DFT results

We ran r2SCAN+rVV10 on Sc9Bi5O5 [C2/m] and found that its bulk modulus is 87 GPa.
We ran r2SCAN+rVV10 on CaMgMo6S8 [P1] and found that its volume is 18.3 Å³/atom.
We ran DFT (r2SCAN) on Ca3V2O8 [Fddd] and found that its density is 3.28 g/cm³, its energy above competing phases is -17 meV/atom and its cohesive energy is 6.04 eV/atom. Measurements on Ca3V2O8 (II, trigonal, R3c) find a density of 3.177 g/cm³ (X-ray).
We ran DFT (r2SCAN) on a (101)-oriented TiNiSi-type MnCoGe surface and found that its surface energy is 1.44 J/m2.
We ran r2SCAN+rVV10 on the (0001) surface of GaAlGe2Se2 [R3m] and found that its surface energy is 0.13 J/m2.
When the neutral Al vacancy in Mn5Al2B2 [Cmce] (Al-rich limit) is calculated with DFT (r2SCAN), the defect formation energy is 2.03 eV.
When a (11-23)-oriented ordered Mg12InTe6.5Se6.5 surface [R3] is calculated with DFT (r2SCAN), the surface energy is 0.51 J/m2.
We ran DFT (r2SCAN) on Ta5Ge3 [P4mm] and found that its largest atomic moment is 0.11 μB, its magnetisation is 0.04 T, its size of the spin polarisation at Fermi level is 6 % and its lead of parallel spins over the best other order is 9 meV per magnetic atom.
We ran DFT (r2SCAN) on Lu8Hf6O23 [P1] and found that its theoretical band gap is 1.68 eV.
When SrSc5As5S [P4/mmm] is calculated with DFT (r2SCAN), the shear modulus is 54 GPa and the Young's modulus is 133 GPa.
When the (113) surface of Zr2Ti5Al13 [P4/mmm] is calculated with DFT (r2SCAN), the surface energy is 1.59 J/m2.
When ordered HfTaCuGeSi2Se0.5S0.5 [P4mm] is calculated with DFT (r2SCAN), the elongation of the equilibrium shape is 1, the flatness of the equilibrium shape is 5.44, the share of the equilibrium shape on its main form of face is 73 %, the mean surface energy of the equilibrium shape is 0.63 J/m², the formation energy of a 5 nm particle is -0.526 eV per atom and the sphericity of the equilibrium shape is 0.60.
We ran DFT (r2SCAN) on Nb6HgAl [P4/nmm] and found that its volume is 18.4 Å³/atom.
We ran DFT (r2SCAN) on La2O2(O2) [P21/c] and found that its energy of formation is -3.11 eV/atom.
When the (100) surface of La2YAlBr3 [P4/mmm] is calculated with DFT (r2SCAN), the adsorption energy of whole H2 in r2SCAN is -0.32 eV.
We ran r2SCAN+U on phenacite-type lithium molybdate and found that its density is 3.07 g/cm³ and its energy above competing phases is -58 meV/atom. In the lab, Li2MoO4 (R-3) shows a density of 3.03 g/cm³ (single crystal).
When a (001)-oriented HfGa2 surface [I4_1/amd] is calculated with DFT (r2SCAN), the surface energy is 1.41 J/m2.
We ran DFT (PBEsol) on a (21-30)-oriented W2Co3Si surface [P6_3/mmc] (without spin polarization) and found that its work function is 4.66 eV.
We ran DFT (r2SCAN) on LuScSeS [P63mc] (no spin) and found that its energy of formation is -1.99 eV/atom.
We ran hybrid DFT (HSE06) on iron(II) oxide [C2/c] and found that its energy of formation is -1.52 eV/atom. Experimentally, FeO (Fm-3m) has a formation enthalpy of -271.9 kJ/mol (298 K).
When Zr2RuSb2 [F-43m] is calculated with a learned potential, on slabs that it relaxed and DFT didn't, the mean surface energy of the equilibrium shape, from slabs that a learned potential relaxed and DFT didn't is 1.57 J/m², the share of the equilibrium shape on its main form of face, from slabs that a learned potential relaxed and DFT didn't is 39 %, the flatness of the equilibrium shape, from slabs that a learned potential relaxed and DFT didn't is 1, the elongation of the equilibrium shape, from slabs that a learned potential relaxed and DFT didn't is 1 and the sphericity of the equilibrium shape, from slabs that a learned potential relaxed and DFT didn't is 0.96.
When BeSi4O9 [P4_2] is calculated with DFT (r2SCAN), the net moment is 0.00 μB/atom.
We ran learned potential, on a structure that it relaxed and DFT didn't on a (100)-oriented B2 IrAl surface and found that its adsorption energy of CO by a learned potential, on a structure that it relaxed and DFT didn't is -1.03 eV.
We ran DFT (r2SCAN) on MnPd15PS15 [P1] (remark: the magnetic order is undecided) and found that its largest atomic moment is 3.69 μB, its magnetisation is 0.00 T and its lead of parallel spins over the best other order is -1 meV per magnetic atom.
We ran DFT (r2SCAN) on Li2CdSiSe4 [I-4] and found that its volume is 24.3 Å³/atom.
When AgGa11O12F12 [C2] is calculated with r2SCAN+rVV10, the density is 5.58 g/cm³, the energy above competing phases is 39 meV/atom and the cohesive energy is 4.55 eV/atom.
When LiLa7Ni8O16(O2)8 [P1] is calculated with r2SCAN+U (remark: the magnetic order is undecided), the largest atomic moment is 0.92 μB, the magnetisation is 0.00 T and the lead of parallel spins over the best other order is -2 meV per magnetic atom.
We ran optB86b-vdW on Mg2IrSi [R3m] and found that its net moment is 0.00 μB/atom.
We ran DFT (r2SCAN) on La4CuGaAs2F2 [P-6m2] and found that its net moment is 0.00 μB/atom.
We ran DFT (r2SCAN) on Na2ZnGeO4 [Pc] and found that its shear modulus is 30 GPa and its Young's modulus is 79 GPa.
We ran DFT (r2SCAN) on In17RuWMo2O36 [P1] and found that its largest atomic moment is 1.16 μB and its magnetisation is 0.05 T.
We ran DFT (r2SCAN) on PaGe [Fm-3m] and found that its energy of formation is -0.52 eV/atom.